## Sr2Mn2O5 in Pbam
r2SCAN+U results
ΔE to next VB (same spin): 0.03 eV

## Na4BiInO6 in C2
DFT (r2SCAN) results
avg. Bader charge (Na): 0.87 e
avg. Bader charge (Bi): 2.49 e
avg. Bader charge (In): 1.89 e
avg. Bader charge (O): -1.31 e

## SrAg2BiF8 in P-1
DFT (r2SCAN) results
net magnetic moment μ: 0.08 Bohr magnetons per atom

## SmTbBr3 in C2/m
r2SCAN+rVV10 results
m_e* along b: 0.90 m_e
electron m* (∥ c): 1.5 m_e
effective electron mass along a*: 33 m_e